Relaxed structures from a DFT study of these cases:
- C on O's site with added H near the interface of amorphous SiO2 on amorphous InGaZnO4
- C on O's site near the interface of amorphous SiO2 on amorphous InGaZnO4

They can include metastable forms and reference structures, such as a clean host or a free molecule. Learned potentials proposed many of the starting structures, and made any amorphous part.

A periodic cell (CGa20In20O149Si35Zn20, charge +5, net moment 1 μB), relaxed in r2SCAN:
245
Lattice="11 0 0 0 11 0 0 0 26.3236" pbc="T T T"
O 4.353 2.696 0.033
O 6.767 1.467 0.101
O 7.38 9.331 0.067
Si 9.034 9.722 0.204
O 4.509 10.159 0.183
In 4.666 5.094 0.3
O 1.53 7.413 0.473
Ga 6.254 10.787 0.54
Zn 8.74 1.897 0.643
Zn 0.207 5.864 0.573
O 1.895 10.35 0.798
O 2.059 2.538 0.956
O 9.954 8.676 1.043
O 8.938 0.065 1.144
O 9.347 5.771 1.204
O 6.214 6.331 1.233
Ga 0.855 8.665 1.859
Zn 4.256 9.526 2.08
In 1.71 0.922 2.197
O 8.73 3.104 2.186
Zn 2.245 3.914 2.278
O 0.606 4.796 2.286
O 3.964 4.936 2.321
C 6.517 6.958 2.276
In 8.763 7.353 2.318
O 6.12 10.504 2.353
O 2.809 8.408 2.775
Ga 10.327 3.575 2.918
Zn 8.074 10.71 2.912
O 3.435 0.007 3.185
O 0.206 1.946 3.223
O 5.791 2.387 3.193
O 5.655 7.287 3.189
O 10.934 7.469 3.157
O 0.731 10.134 3.171
Zn 3.588 6.705 3.305
Zn 7.652 2.59 3.646
Ga 4.582 3.655 3.622
O 8.49 9.038 3.644
O 2.928 2.801 3.76
In 5.265 0.558 4.093
Zn 0.591 5.836 4.071
Ga 2.322 9.812 4.133
O 8.445 0.898 4.409
O 10.138 4.433 4.597
In 10.643 0.592 4.73
Zn 6.883 8.335 4.654
O 2.446 6.073 4.777
O 8.255 6.896 4.876
In 9.97 8.255 4.911
O 5.736 9.803 5.05
O 1.804 0.456 5.346
O 4.813 4.49 5.272
Ga 2.682 2.063 5.46
O 7.317 3.197 5.55
O 2.818 8.906 5.645
In 8.227 5.073 5.705
O 4.479 1.648 5.818
O 10.782 9.837 5.879
O 0.161 6.865 6.041
Ga 3.241 4.985 6.187
Zn 10.874 3.668 6.341
O 10.256 1.821 6.43
O 1.923 3.575 6.374
Ga 1.912 7.456 6.394
Zn 4.735 8.942 6.434
In 8.141 1.377 6.537
Ga 5.679 3.455 6.667
O 6.26 7.876 7.072
O 9.527 4.866 7.332
O 3.11 6.399 7.333
In 1.955 10.412 7.261
O 8.244 10.487 7.395
O 6.739 4.886 7.545
O 6.217 1.76 7.616
Ga 4.537 0.927 7.738
Ga 10.278 6.574 7.699
Zn 10.091 9.801 7.719
O 2.729 1.369 7.836
O 4.132 3.87 7.811
O 4.123 10.124 7.81
Ga 7.513 8.898 7.949
O 9.204 8.028 7.956
O 1.478 8.483 7.989
Ga 2.393 3.088 8.365
Zn 10.45 1.626 8.52
O 8.56 2.27 8.539
Zn 5.783 6.608 8.48
O 0.39 10.932 8.587
Ga 7.979 4.058 8.719
O 0.564 3.222 8.812
O 0.538 6.033 8.883
In 2.357 7.043 9.359
Ga 6.782 1.537 9.482
O 4.379 7.699 9.508
O 4.978 0.811 9.715
O 6.916 9.239 9.665
Zn 4.804 4.12 9.782
Ga 10.817 4.589 9.806
O 8.997 5.012 9.932
In 4.798 9.668 9.942
O 6.601 3.367 9.956
O 3.101 3.05 10.155
Zn 0.899 9.765 10.194
O 6.345 6.199 10.396
O 3.541 5.566 10.512
O 2.842 10.197 10.822
O 10.254 10.516 10.897
O 7.58 0.807 10.956
In 3.083 1.205 11.047
O 1.4 8.066 11.05
In 8.339 9.767 11.106
Ga 7.988 5.968 11.221
Ga 4.8 6.781 11.293
O 9.804 2.654 11.443
O 0.569 5.022 11.415
Zn 2.399 4.311 11.501
O 8.984 7.438 11.673
Ga 10.567 1.027 11.945
In 7.8 2.692 11.947
O 1.272 1.722 12.023
O 4.824 8.583 12.024
In 0.179 6.985 12.376
O 5.723 2.651 12.523
O 7.663 4.728 12.546
Zn 10.598 3.949 12.731
In 2.727 8.992 12.791
O 4.581 5.802 13.009
O 7.612 9.57 13.033
O 3.606 1.181 13.098
O 2.496 4.205 13.428
O 2.216 6.921 13.36
O 9.92 0.144 13.479
Si 5.096 1.542 13.582
Zn 8.576 7.937 13.631
Ga 5.79 9.194 13.596
O 10.246 5.62 13.701
O 10.464 8.488 13.69
O 1.395 10.286 13.733
O 5.932 0.2 13.769
In 6.038 4.478 13.85
Si 3.133 5.667 13.861
Zn 7.919 0.235 14.114
In 1.872 2.085 14.064
O 8.217 2.181 14.087
O 10.85 2.743 14.197
Si 10.874 9.98 14.171
O 6.63 7.646 14.313
O 4.096 9.217 14.509
O 5.126 2.729 14.715
Si 9.468 2.636 15.064
Si 9.805 5.558 15.266
O 3.511 5.657 15.422
O 8.69 6.758 15.456
O 9.124 4.129 15.587
O 6.459 5.289 15.601
Si 7.033 6.764 15.638
O 10.451 10.103 15.739
O 2.176 2.033 16.017
Si 4.043 9.637 16.11
O 0.083 5.779 16.197
O 9.724 1.609 16.276
O 5.432 10.444 16.312
O 7.938 10.79 16.367
O 2.788 10.541 16.514
Si 9.551 0.051 16.688
O 4.444 3.648 16.862
Si 3.641 5.05 16.929
O 6.599 7.503 16.985
O 4.099 8.348 17.062
Si 6.552 0.109 17.246
Si 2.493 1.001 17.199
O 6.306 1.707 17.342
O 2.157 4.873 17.541
Si 0.662 5.482 17.673
Si 5.206 7.444 17.826
Si 5.003 2.53 17.89
O 4.528 5.989 17.907
O 3.805 1.453 18.067
O 1.272 0.87 18.24
O 9.896 10.762 18.218
O 0.689 6.907 18.427
O 10.705 4.468 18.492
O 6.58 10.448 18.716
Si 10.932 0.664 19.104
O 5.447 3.321 19.232
O 10.123 2.038 19.345
O 5.668 7.996 19.266
O 2.674 8.015 19.741
Si 10.49 3.53 19.789
Si 5.911 9.494 19.841
Si 1.215 7.315 19.883
O 4.42 9.965 20.299
O 3.272 4.249 20.379
Si 4.853 4.042 20.538
O 0.267 10.986 20.517
O 0.223 8.362 20.607
O 0.849 3.422 20.661
O 9.33 4.117 20.773
O 1.337 6.004 20.827
O 5.47 5.513 20.907
Si 3.398 8.871 20.912
Si 1.891 4.528 21.141
O 6.803 9.408 21.182
Si 0.655 9.708 21.407
O 2.244 9.637 21.745
O 5.143 3.097 21.804
O 4.189 7.783 21.853
O 6.204 0.736 22.13
Si 5.118 6.503 22.125
Si 8.973 3.894 22.323
O 7.714 2.908 22.499
Si 6.782 10.291 22.546
Si 6.241 2.26 22.603
O 2.106 4.447 22.759
O 6.51 7.063 22.769
O 10.889 9.77 22.822
O 8.55 5.32 23.025
O 8.335 10.515 22.964
O 10.252 3.378 23.17
O 8.979 7.982 23.279
O 4.404 5.666 23.364
Si 7.968 6.75 23.418
Si 9.473 9.528 23.5
O 5.952 9.691 23.814
Si 2.906 5.255 23.866
O 5.75 2.295 24.146
O 2.155 6.609 24.361
Si 10.727 3.51 24.717
O 1.134 2.753 24.955
O 7.524 6.661 25.016
O 2.681 9.151 24.999
In 5.96 8.136 25.079
O 9.67 9.884 25.08
O 2.904 0.968 25.245
O 3.075 4.316 25.241
O 10.685 5.069 25.218
Si 2.593 7.621 25.533
O 9.389 2.985 25.587
Si 2.623 2.566 25.723
Si 5.834 2.594 25.692
In 8.448 4.931 25.926
O 4.186 7.177 25.939
Si 2.96 10.493 25.878
O 6.463 4.084 26.019

A periodic cell (CGa20In20O149Si35Zn20, charge +3, net moment 1 μB), relaxed in r2SCAN:
245
Lattice="11 0 0 0 11 0 0 0 26.3236" pbc="T T T"
O 4.691 10.15 0.004
O 6.812 1.548 0.131
O 4.385 2.77 0.073
O 7.42 9.377 0.076
Si 9.069 9.732 0.237
In 4.676 5.169 0.317
O 1.451 7.5 0.455
Zn 0.182 5.879 0.575
Ga 6.354 10.861 0.602
Zn 8.793 1.967 0.673
O 2.079 2.6 0.923
O 2.262 10.514 0.854
O 8.95 0.106 1.13
O 9.292 5.877 1.061
O 9.943 8.703 1.131
O 6.147 6.516 1.189
Zn 4.066 9.621 1.921
Ga 0.793 8.574 1.98
O 8.736 3.155 2.208
In 1.845 1.019 2.268
Zn 2.241 3.985 2.254
O 0.57 4.815 2.277
O 3.976 4.948 2.327
C 6.494 7.004 2.3
In 8.737 7.318 2.378
O 6.137 10.5 2.364
O 2.771 8.381 2.761
Zn 8.102 10.684 2.927
Ga 10.344 3.551 2.952
O 0.774 10.138 3.117
O 0.21 1.92 3.194
O 5.783 2.358 3.166
O 10.886 7.416 3.22
Zn 3.607 6.716 3.338
O 5.663 7.226 3.262
O 3.493 10.979 3.252
Zn 7.641 2.581 3.64
Ga 4.575 3.621 3.608
O 2.9 2.758 3.709
O 8.491 9.023 3.693
In 5.33 0.52 4.129
Zn 0.589 5.797 4.137
Ga 2.329 9.797 4.143
O 8.472 0.896 4.388
O 10.158 4.398 4.624
In 10.653 0.561 4.709
Zn 6.881 8.293 4.713
O 2.457 6.052 4.78
O 8.256 6.834 4.836
In 9.927 8.212 5.002
O 5.793 9.794 5.126
O 1.813 0.436 5.323
O 4.798 4.448 5.261
Ga 2.689 2.046 5.465
O 7.303 3.148 5.545
O 2.83 8.87 5.639
In 8.206 5.029 5.718
O 4.488 1.651 5.81
O 10.832 9.805 5.872
O 0.176 6.813 6.058
Ga 3.248 4.959 6.201
O 10.276 1.773 6.424
O 1.925 3.556 6.36
Zn 10.878 3.623 6.369
Ga 1.918 7.433 6.41
Zn 4.731 8.899 6.448
In 8.15 1.342 6.527
Ga 5.666 3.407 6.663
O 6.263 7.819 7.06
O 9.522 4.828 7.342
O 3.112 6.373 7.346
In 1.946 10.386 7.254
O 8.26 10.442 7.371
O 6.74 4.857 7.524
O 6.216 1.706 7.607
Ga 4.531 0.887 7.743
Ga 10.288 6.523 7.716
Zn 10.101 9.781 7.714
O 2.726 1.353 7.792
O 4.131 3.848 7.819
O 4.103 10.088 7.811
O 9.211 7.991 7.864
Ga 7.512 8.861 7.926
O 1.481 8.453 7.996
Ga 2.403 3.059 8.379
Zn 10.449 1.597 8.526
O 8.573 2.244 8.508
Zn 5.782 6.564 8.498
O 0.393 10.906 8.592
Ga 7.99 4.031 8.701
O 0.566 3.198 8.807
O 0.536 6.002 8.914
In 2.362 7.011 9.379
Ga 6.774 1.504 9.464
O 4.383 7.656 9.513
O 6.923 9.178 9.645
O 4.973 0.769 9.702
Zn 4.812 4.074 9.83
Ga 10.811 4.548 9.828
O 6.617 3.342 9.903
O 8.991 4.975 9.944
In 4.799 9.625 9.947
O 3.101 3.015 10.163
Zn 0.925 9.759 10.204
O 6.338 6.152 10.423
O 3.538 5.532 10.547
O 2.85 10.184 10.837
O 7.628 0.758 10.883
O 10.286 10.493 10.926
In 3.139 1.193 11.113
O 1.393 8.044 11.052
In 8.359 9.747 11.064
Ga 7.969 5.888 11.268
Ga 4.805 6.726 11.342
O 0.565 4.986 11.435
O 9.771 2.622 11.454
Zn 2.391 4.268 11.525
O 8.992 7.357 11.685
In 7.737 2.647 11.921
Ga 10.582 1.018 11.966
O 1.283 1.726 12.043
O 4.815 8.548 12.016
O 5.666 2.522 12.32
In 0.167 6.961 12.38
O 7.611 4.663 12.593
Zn 10.551 3.922 12.73
In 2.718 8.975 12.784
O 7.633 9.534 12.98
O 4.588 5.762 13.061
O 3.591 1.145 13.155
O 2.212 6.904 13.35
O 9.917 0.127 13.493
O 2.499 4.195 13.457
Si 5.121 1.564 13.554
Zn 8.55 7.908 13.611
Ga 5.782 9.22 13.558
O 5.938 0.164 13.657
O 10.244 5.593 13.718
O 10.441 8.457 13.71
O 1.377 10.241 13.738
In 5.965 4.262 13.92
Si 3.132 5.663 13.882
Zn 7.9 0.216 14.048
In 1.911 2.112 14.098
O 8.214 2.155 14.076
O 10.847 2.731 14.197
Si 10.859 9.951 14.179
O 6.596 7.686 14.311
O 4.077 9.231 14.49
O 5.165 2.561 14.791
Si 9.46 2.618 15.048
Si 9.753 5.541 15.264
O 8.627 6.729 15.428
O 3.417 5.699 15.464
O 9.094 4.103 15.587
O 6.378 5.296 15.572
Si 6.964 6.755 15.601
O 10.441 10.088 15.754
O 2.025 2.076 16.08
Si 4.027 9.7 16.068
O 10.995 5.799 16.238
O 9.726 1.613 16.279
O 5.413 10.514 16.255
O 7.928 10.808 16.343
O 2.761 10.595 16.469
Si 9.537 0.057 16.675
O 4.362 3.723 16.947
Si 3.569 5.103 16.973
O 6.56 7.494 16.966
O 4.093 8.438 17.059
Si 6.536 0.168 17.189
Si 2.46 1.031 17.204
O 6.312 1.76 17.323
O 2.083 4.92 17.597
Si 0.593 5.529 17.705
Si 5.173 7.499 17.811
Si 4.985 2.559 17.853
O 4.434 6.081 17.934
O 3.807 1.456 18.029
O 9.875 10.802 18.218
O 1.288 0.853 18.311
O 0.65 6.972 18.432
O 10.629 4.546 18.565
O 6.569 10.494 18.656
Si 10.911 0.684 19.119
O 5.468 3.264 19.242
O 5.658 8.056 19.248
O 10.123 2.075 19.378
O 2.673 8.157 19.677
Si 10.425 3.58 19.839
Si 5.928 9.557 19.801
Si 1.271 7.361 19.853
O 4.454 10.052 20.3
O 3.219 3.962 20.373
Si 4.817 3.971 20.519
O 0.188 10.969 20.534
O 0.754 3.508 20.747
O 1.548 6.027 20.726
O 0.263 8.329 20.667
O 9.251 4.146 20.834
O 5.234 5.52 20.799
Si 3.411 8.962 20.878
Si 1.922 4.517 21.127
O 6.871 9.491 21.107
Si 0.651 9.714 21.421
O 2.251 9.715 21.723
O 5.236 3.146 21.835
O 4.188 7.849 21.794
Si 5.101 6.545 22.027
O 6.21 0.733 22.206
Si 8.973 3.896 22.4
O 6.612 6.977 22.42
Si 6.803 10.266 22.532
O 7.763 2.86 22.601
Si 6.267 2.259 22.66
O 2.162 4.533 22.742
O 10.895 9.748 22.843
O 8.34 10.486 23.016
O 10.296 3.401 23.178
O 8.529 5.283 23.208
O 8.983 7.945 23.271
O 4.441 5.793 23.356
Si 7.886 6.774 23.362
Si 9.482 9.485 23.526
O 5.957 9.535 23.696
Si 2.948 5.349 23.856
O 5.745 2.328 24.19
O 2.16 6.684 24.356
Si 10.786 3.541 24.724
O 1.195 2.784 24.921
O 7.327 6.73 24.915
O 2.672 9.239 24.998
O 9.719 9.813 25.107
O 3.029 1.063 25.155
O 3.133 4.376 25.206
O 10.766 5.106 25.188
In 5.886 8.265 25.249
Si 2.544 7.706 25.544
O 9.444 3.035 25.591
Si 2.679 2.634 25.706
Si 5.864 2.663 25.729
In 8.457 5.011 25.764
Si 3.108 10.594 25.799
O 6.486 4.161 26.016
O 4.106 7.252 26

A periodic cell (CGa20In20O149Si35Zn20, charge +6), relaxed in HSE06:
245
Lattice="11 0 0 0 11 0 0 0 26.3236" pbc="T T T"
O 4.623 10.123 0.001
Si 9.104 9.889 0.122
In 5.572 5.604 0.174
O 6.613 1.66 0.304
Zn 0.574 5.617 0.271
O 4.655 3.662 0.38
O 2.15 2.196 0.477
O 1.678 7.37 0.504
Ga 6.326 10.906 0.53
O 2.036 10.214 0.616
Zn 8.709 2.019 0.655
O 9.636 5.899 0.719
O 10.075 8.835 0.863
O 8.926 0.172 1.121
Zn 2.919 3.646 1.587
O 6.836 6.647 1.827
Ga 1.089 8.648 1.811
O 1.152 4.6 1.871
In 1.74 0.802 1.963
In 9.085 7.345 1.955
Zn 4.268 9.634 1.963
O 9.101 3.196 2.097
O 4.84 5.841 2.236
O 6.132 10.431 2.279
C 5.805 6.596 2.594
Ga 10.775 3.578 2.718
O 2.901 8.537 2.717
Zn 8.176 10.661 2.906
O 0.081 7.435 2.966
O 3.482 0.124 3.097
O 0.831 10.129 3.091
O 0.534 1.93 3.188
O 6.063 2.384 3.204
O 8.54 8.837 3.271
O 3.159 3.08 3.441
Zn 7.938 2.801 3.547
Zn 0.998 5.789 3.639
O 5.652 7.309 3.64
Zn 3.64 7.23 3.908
In 5.42 0.535 3.993
Ga 4.844 3.312 4.152
O 10.551 4.612 4.226
Ga 2.398 9.998 4.178
O 8.512 0.955 4.293
Zn 7.085 8.417 4.601
In 10.706 0.697 4.68
O 2.518 6.035 4.75
In 10.094 8.246 4.696
O 8.378 7.054 5.047
Ga 2.583 2.141 5.08
O 6.015 9.913 5.074
O 1.837 0.443 5.378
O 4.403 1.807 5.373
O 7.604 3.472 5.354
O 4.918 4.624 5.431
O 3.064 8.782 5.433
O 10.267 9.99 5.696
In 8.168 5.309 5.939
Zn 10.972 3.948 6.013
O 1.936 3.561 6.087
O 0.261 7.226 6.084
O 10.295 2.082 6.206
Ga 3.154 5.018 6.221
In 8.188 1.64 6.369
Zn 4.925 8.999 6.388
Ga 1.964 7.722 6.52
Ga 5.624 3.806 6.976
O 6.227 2.08 7.241
O 9.778 5.105 7.215
O 6.358 7.949 7.209
O 2.916 6.447 7.368
Zn 10.114 10.055 7.632
Ga 4.829 1.015 7.732
O 6.89 4.974 7.719
Ga 10.333 6.846 7.666
O 4.303 10.259 7.656
In 2.203 10.704 7.732
O 4.013 4.134 7.84
O 8.007 10.892 7.806
O 3.072 1.579 7.88
O 9.271 8.319 8.003
O 1.6 8.745 8.085
Ga 7.56 9.055 8.055
Zn 10.676 1.994 8.22
O 0.35 0.233 8.445
O 8.736 2.357 8.379
Ga 2.614 3.199 8.59
O 0.796 3.484 8.841
Zn 5.895 6.79 8.754
Ga 7.987 3.985 8.899
O 0.415 6.415 9.06
Ga 7.463 1.102 9.339
In 2.396 7.095 9.437
O 5.521 0.743 9.498
O 4.375 7.782 9.533
Ga 10.859 4.814 9.774
O 6.942 9.121 9.787
In 4.864 9.71 9.938
O 6.887 2.988 9.976
O 8.999 5.041 9.98
O 2.81 10.437 10.105
Zn 0.93 9.598 10.226
Zn 5.093 2.646 10.424
O 3.19 2.875 10.386
O 6.304 6.229 10.595
O 3.321 5.727 10.677
O 10.307 10.288 10.84
O 7.99 0.579 11.009
In 8.425 9.461 11.243
In 2.642 1.051 11.273
O 1.511 8.092 11.304
Ga 7.92 5.839 11.386
O 9.693 2.59 11.456
O 0.546 4.982 11.454
Ga 4.702 6.683 11.452
Zn 2.434 4.335 11.588
Ga 10.294 0.875 11.846
O 8.947 7.316 11.784
In 7.72 2.518 12.023
O 0.984 1.614 12.194
O 5.633 2.176 12.206
O 4.61 8.522 12.15
In 0.133 6.886 12.461
O 7.441 4.546 12.606
Zn 10.571 3.808 12.704
O 4.479 5.644 13.147
O 7.523 9.41 13.1
O 3.442 1.087 13.168
In 2.618 8.703 13.169
O 9.8 10.981 13.428
Si 5.002 1.436 13.535
O 2.406 4.055 13.514
O 2.068 6.715 13.578
O 5.787 0.039 13.745
O 10.07 5.501 13.674
Ga 5.675 9.102 13.679
Zn 8.502 7.843 13.793
O 10.405 8.378 13.779
O 1.313 10.167 13.808
Si 3.05 5.487 14.009
Zn 7.777 0.1 14.144
O 8.135 2.029 14.115
In 5.939 4.287 14.067
In 1.756 2.037 14.209
Si 10.773 9.899 14.205
O 10.749 2.716 14.281
O 6.503 7.591 14.465
O 5.107 2.546 14.663
O 4.005 9.082 14.701
Si 9.354 2.558 15.091
Si 9.668 5.433 15.247
O 8.586 6.656 15.504
O 8.933 4.04 15.582
O 3.422 5.52 15.558
O 6.345 5.229 15.744
Si 6.926 6.689 15.758
O 10.313 10.076 15.762
O 2.041 1.948 16.144
O 10.986 5.619 16.129
O 9.617 1.57 16.326
Si 3.96 9.612 16.263
O 5.297 10.51 16.334
O 7.822 10.759 16.419
Si 9.433 0.02 16.733
O 2.655 10.451 16.658
O 4.312 3.597 17.086
Si 3.53 4.986 17.09
O 6.56 7.407 17.138
Si 6.438 0.102 17.284
Si 2.378 0.928 17.318
O 4.117 8.382 17.267
O 6.224 1.687 17.481
O 2.014 4.851 17.644
Si 0.53 5.482 17.636
Si 4.884 2.438 18.028
O 4.404 5.976 18.03
Si 5.168 7.384 17.974
O 3.71 1.335 18.168
O 0.598 6.989 18.223
O 9.782 10.79 18.274
O 1.159 0.87 18.375
O 10.505 4.582 18.515
O 6.429 10.362 18.709
Si 10.775 0.731 19.167
O 9.954 2.115 19.368
O 5.636 7.918 19.432
O 5.29 3.111 19.454
Si 1.094 7.403 19.684
O 2.588 8.032 19.684
Si 10.25 3.633 19.79
Si 5.824 9.461 19.89
O 3.037 4.201 20.317
O 0.097 8.475 20.357
O 4.346 9.885 20.426
O 0.072 0.081 20.616
Si 4.585 3.931 20.622
O 1.135 6.086 20.617
O 0.57 3.552 20.717
O 9.037 4.252 20.735
O 5.249 5.391 20.934
Si 3.267 8.801 20.933
Si 1.679 4.647 21.038
O 6.793 9.586 21.17
Si 0.505 9.707 21.319
O 2.082 9.586 21.709
O 3.963 7.649 21.901
O 4.696 3.095 22.014
Si 4.957 6.406 22.131
O 6.164 0.97 22.218
Si 8.693 4.017 22.276
O 7.279 3.329 22.545
Si 6.72 10.493 22.494
O 1.919 4.734 22.639
O 6.397 7.011 22.618
O 10.72 9.566 22.72
Si 5.944 2.442 22.775
O 9.933 3.248 22.956
O 8.258 10.645 22.975
O 8.537 5.425 23.276
O 4.382 5.524 23.43
Si 7.709 6.825 23.506
O 8.674 8.101 23.535
Si 9.351 9.608 23.497
O 5.788 9.877 23.668
Si 2.933 4.877 23.836
O 5.599 2.453 24.376
Si 10.554 3.101 24.432
O 0.745 2.029 24.538
O 2.961 3.446 24.617
O 2.96 0.663 24.864
O 2.4 6.017 24.91
O 2.835 8.851 24.888
O 10.925 4.582 25.026
In 5.902 8.508 25.041
O 9.706 10.133 24.998
O 7.102 6.731 25.068
Si 2.231 2.104 25.159
O 9.248 2.754 25.348
In 8.821 4.884 25.516
Si 2.798 7.399 25.643
Si 3.056 10.271 25.659
Si 5.871 2.905 25.88
O 6.935 4.167 25.954
O 4.433 7.272 26.032
O 7.446 9.51 26.26

A periodic cell (CGa20In20O149Si35Zn20, charge +5, net moment 1 μB), relaxed in HSE06:
245
Lattice="11 0 0 0 11 0 0 0 26.3236" pbc="T T T"
O 6.739 1.442 0.087
O 7.366 9.271 0.067
Si 9.012 9.694 0.2
O 4.49 10.176 0.158
In 4.597 5.023 0.268
O 1.542 7.383 0.477
Ga 6.253 10.748 0.509
Zn 0.187 5.832 0.584
Zn 8.716 1.87 0.65
O 1.894 10.325 0.77
O 2.064 2.51 0.949
O 9.975 8.672 1.022
O 8.882 0.027 1.141
O 9.269 5.786 1.21
O 6.239 6.349 1.295
Ga 0.913 8.668 1.845
Zn 4.208 9.57 2.047
In 1.69 0.889 2.17
O 8.732 3.086 2.187
Zn 2.219 3.861 2.309
O 0.583 4.77 2.273
O 3.958 4.923 2.299
O 6.088 10.479 2.32
C 6.348 6.877 2.379
In 8.92 7.353 2.353
O 2.811 8.399 2.743
Ga 10.323 3.538 2.933
Zn 8.025 10.661 2.926
O 0.741 10.116 3.138
O 3.404 0.007 3.175
O 0.199 1.909 3.189
O 5.77 2.364 3.186
O 10.966 7.458 3.165
Zn 3.428 6.663 3.294
O 5.617 7.172 3.322
Zn 7.631 2.565 3.641
O 8.45 8.948 3.592
Ga 4.565 3.62 3.652
O 2.91 2.796 3.797
In 5.247 0.528 4.077
Zn 0.566 5.789 4.123
Ga 2.297 9.836 4.157
O 8.435 0.864 4.391
O 10.158 4.393 4.603
In 10.633 0.611 4.731
O 2.422 6.006 4.785
O 8.296 6.828 4.802
Zn 6.94 8.296 4.842
In 9.975 8.229 4.928
O 5.734 9.757 4.992
O 1.786 0.421 5.347
O 4.815 4.465 5.279
Ga 2.685 2.026 5.519
O 7.337 3.206 5.525
O 2.821 8.868 5.604
In 8.277 5.044 5.721
O 4.475 1.56 5.771
O 10.736 9.84 5.815
O 0.176 6.87 6.034
Ga 3.252 4.954 6.224
O 10.255 1.815 6.409
O 1.93 3.566 6.379
Zn 10.903 3.65 6.415
Ga 1.924 7.451 6.408
Zn 4.73 8.959 6.418
In 8.151 1.402 6.539
Ga 5.722 3.507 6.702
O 6.314 7.909 7.028
O 9.573 4.896 7.325
O 3.115 6.396 7.326
In 1.977 10.411 7.293
O 8.251 10.497 7.344
O 6.798 4.924 7.502
O 6.217 1.794 7.572
Ga 4.554 0.922 7.706
O 2.744 1.398 7.727
Ga 10.312 6.593 7.714
Zn 10.106 9.832 7.68
O 4.139 3.873 7.8
O 4.109 10.127 7.784
O 9.223 8.046 7.863
O 1.492 8.483 7.965
Ga 7.542 8.931 7.963
Ga 2.41 3.071 8.393
O 8.579 2.305 8.486
Zn 5.82 6.669 8.512
Zn 10.441 1.628 8.577
O 0.4 10.935 8.572
Ga 7.991 4.073 8.722
O 0.572 3.237 8.797
O 0.565 6.049 8.89
In 2.377 7.066 9.382
Ga 6.74 1.575 9.475
O 4.391 7.719 9.489
O 4.987 0.792 9.644
O 6.94 9.235 9.662
Zn 4.801 4.109 9.844
Ga 10.832 4.607 9.813
O 6.6 3.405 9.862
O 9.013 5.016 9.925
In 4.804 9.671 9.966
O 3.105 3.029 10.159
Zn 0.93 9.818 10.273
O 6.363 6.222 10.408
O 3.561 5.581 10.527
O 7.65 0.821 10.837
O 2.879 10.246 10.842
O 10.287 10.583 10.909
O 1.414 8.075 11.047
In 8.366 9.844 11.091
In 3.159 1.24 11.178
Ga 7.988 5.914 11.266
Ga 4.828 6.762 11.345
O 0.583 5.019 11.418
O 9.781 2.644 11.479
Zn 2.409 4.32 11.522
O 9.021 7.359 11.687
Ga 10.611 1.064 12.025
In 7.76 2.637 11.977
O 4.824 8.578 12.018
O 1.313 1.763 12.076
O 5.683 2.454 12.234
In 0.188 6.984 12.384
O 7.585 4.667 12.554
Zn 10.586 3.943 12.737
In 2.752 8.986 12.831
O 4.617 5.787 13.04
O 7.647 9.57 12.975
O 3.617 1.198 13.199
O 2.248 6.925 13.337
O 2.53 4.231 13.448
O 9.934 0.124 13.498
Si 5.169 1.592 13.535
Zn 8.576 7.933 13.6
Ga 5.811 9.241 13.577
O 5.958 0.182 13.694
O 10.258 5.609 13.704
O 10.465 8.47 13.693
O 1.392 10.236 13.724
In 6.012 4.346 13.943
Si 3.169 5.691 13.878
Zn 7.911 0.222 14.14
In 1.95 2.177 14.137
O 8.26 2.158 14.086
O 10.879 2.731 14.195
Si 10.879 9.955 14.182
O 6.653 7.722 14.326
O 4.121 9.241 14.511
O 5.27 2.629 14.731
Si 9.502 2.623 15.063
Si 9.795 5.556 15.26
O 3.483 5.712 15.447
O 8.682 6.75 15.436
O 9.145 4.114 15.583
O 6.431 5.351 15.591
Si 7.029 6.802 15.626
O 10.442 10.077 15.747
O 2.057 2.072 16.103
Si 4.072 9.701 16.096
O 0.06 5.815 16.198
O 9.759 1.599 16.277
O 5.455 10.511 16.299
O 7.948 10.824 16.398
O 2.813 10.604 16.48
Si 9.567 0.048 16.693
O 4.391 3.718 16.922
Si 3.63 5.118 16.959
O 6.619 7.546 16.981
O 4.13 8.431 17.073
Si 2.499 1.029 17.223
Si 6.555 0.17 17.255
O 6.325 1.761 17.379
O 2.143 4.98 17.576
Si 0.635 5.534 17.671
Si 5.227 7.502 17.812
Si 5.001 2.582 17.874
O 4.523 6.069 17.915
O 3.824 1.484 18.061
O 9.93 10.755 18.219
O 1.336 0.809 18.32
O 0.61 6.947 18.449
O 10.698 4.487 18.471
O 6.56 10.495 18.725
Si 10.956 0.65 19.113
O 5.457 3.337 19.244
O 10.156 2.036 19.315
O 5.68 8.035 19.265
Si 10.504 3.531 19.747
O 2.631 8.043 19.743
Si 5.897 9.531 19.835
Si 1.177 7.337 19.888
O 4.403 9.979 20.307
O 3.284 4.298 20.393
Si 4.861 4.059 20.53
O 0.86 3.436 20.626
O 0.198 8.37 20.646
O 0.225 10.993 20.556
O 9.345 4.105 20.738
O 1.324 6.021 20.821
O 5.492 5.524 20.922
Si 3.376 8.888 20.902
Si 1.883 4.548 21.115
O 6.779 9.435 21.187
Si 0.641 9.718 21.427
O 5.13 3.117 21.808
O 4.166 7.789 21.84
O 2.232 9.65 21.754
Si 5.089 6.511 22.113
O 6.184 0.753 22.157
Si 8.967 3.899 22.275
O 7.712 2.917 22.45
Si 6.775 10.311 22.545
Si 6.239 2.286 22.585
O 2.066 4.447 22.739
O 6.463 7.075 22.822
O 8.534 5.337 22.943
O 10.884 9.762 22.851
O 8.331 10.525 22.95
O 10.221 3.393 23.168
O 4.366 5.67 23.346
O 8.94 7.991 23.287
Si 7.957 6.739 23.397
Si 9.455 9.532 23.495
Si 2.878 5.237 23.84
O 5.968 9.712 23.833
O 5.793 2.36 24.14
O 2.138 6.578 24.379
Si 10.678 3.493 24.714
O 1.081 2.743 24.974
O 7.522 6.608 24.999
In 5.962 8.096 24.994
O 2.699 9.109 24.998
O 9.632 9.883 25.078
O 2.86 0.95 25.215
O 3.041 4.282 25.209
O 10.619 5.046 25.247
Si 2.602 7.585 25.537
O 9.337 2.969 25.576
Si 2.586 2.542 25.703
Si 5.825 2.583 25.692
Si 2.951 10.475 25.846
In 8.425 4.905 25.918
O 4.202 7.122 25.935
O 6.428 4.077 26.084
O 4.328 2.678 26.317
